Simulation summary

PET-OMat-S (machine-learned potential) predicts that Hg2Zn2S3Se (space group P3m1) has a bulk modulus of 54 GPa.
PET-MAD-S 1.6 (machine-learned potential) predicts that Mg3Rh3Ge (space group R-3m) has a bulk modulus of 115 GPa.
PBEsol predicts that CsLi2RhCl6 (space group R-3) has a bulk modulus of 17 GPa.
MACE-MPA-0+D3(BJ) (machine-learned potential) predicts that ZnSiO3 (space group Amm2) has a bulk modulus of 104 GPa. Experimentally, ZnSiO3 (high-pressure P21/c clinopyroxene) has a bulk modulus of 68 GPa (K0 of high-pressure phase).
PBEsol predicts that Al2CO (space group P-4m2) has a bulk modulus of 155 GPa.
PBEsol predicts that CaLaIr (space group I4mm) has a bulk modulus of 40 GPa.
PBEsol predicts that HfZr4 (space group I4/m) has a bulk modulus of 98 GPa.
PET-OMat-S (machine-learned potential) gives Fe6CoNi2Pd3 (space group C2/m) a bulk modulus of 160 GPa.
PET-OMat-S (machine-learned potential) gives Li3TaTe4 (space group P-43m) a bulk modulus of 8 GPa.
PBEsol gives Mg2BeHgZn2Te3S3 (space group P1) a bulk modulus of 55 GPa.
r2SCAN predicts that Ba3SrPt2I2 (space group Pm) has a bulk modulus of 27 GPa.
PET-OMat-S (machine-learned potential) gives La2OsPd (space group Amm2) (remark: doubtful: it relaxed to a cell whose proportions differ from the given one's by over 8%) a bulk modulus of 75 GPa.
PET-OMat-S (machine-learned potential) gives Ag2HgSiS2Se2 (space group Fmm2) a bulk modulus of 47 GPa.
HSE06 gives BaMgPt2In (space group I-4m2) a bulk modulus of 75 GPa.
HSE12s gives BaAu2SiSe2Te2 (space group C2) a bulk modulus of 23 GPa.
PET-OMat-S (machine-learned potential) predicts that Ag2B2TeS2Se (space group C2) has a bulk modulus of 69 GPa.
MACE-MPA-0 (machine-learned potential) gives VRuTaO6 (space group P42nm) a bulk modulus of 198 GPa.
PBEsol gives Cu4AgAl5 (space group P4/mmm) a bulk modulus of 120 GPa.
PET-OMat-S (machine-learned potential) gives Sc6BiSb3Te2 (space group C2) a bulk modulus of 61 GPa.
SevenNet-l3i5 (machine-learned potential) gives Sr3InO (space group Pm-3m) a bulk modulus of 38 GPa.
PBEsol predicts that InNbCu4 (space group F-43m) has a bulk modulus of 156 GPa.
HSE12s predicts that LaInGaAl2 (space group Cmcm) has a bulk modulus of 68 GPa.
PBEsol predicts that In3Ga2Sb5 (space group I-4m2) has a bulk modulus of 46 GPa.
PBEsol gives MgHgZn3Te5 (space group R3m) a bulk modulus of 45 GPa.
PBEsol predicts that NbTiC (space group P4/nmm) has a bulk modulus of 205 GPa.
MACE-MPA-0 (machine-learned potential) gives PbSn4O9 (space group C2) (remark: doubtful: the cell is unstable against strain in DFT) a bulk modulus of 75 GPa.
HSE06 predicts that Ti3W2V (space group P4/mmm) (remark: not the ground state; doubtful: it relaxed to a cell whose proportions differ from the given one's by over 8%) has a bulk modulus of 182 GPa.
SevenNet-0 (machine-learned potential) predicts that Y3RuAl3Si2 (space group P-62m) has a bulk modulus of 91 GPa.
PET-MAD-S 1.6 (machine-learned potential) predicts that MgAgGaSe3 (space group Cm) has a bulk modulus of 50 GPa.
PBEsol predicts that RuPt4 (space group I4/m) has a bulk modulus of 301 GPa.
PBEsol predicts that Sr2Li2HfSe5 (space group C2/m) has a bulk modulus of 43 GPa.
SevenNet-l3i5 (machine-learned potential) gives SrRuIrSe6 (space group P312) a bulk modulus of 60 GPa.